Computed values

* CsCu2I3 in Cmcm: AM05 theoretical band-gap energy 1.95 eV